Calculated properties

SnGeO4 (space group Cmmm), +1% biaxial strain in the (001) plane, other dimensions held / DFT-PBE / theoretical direct band gap 0.815 eV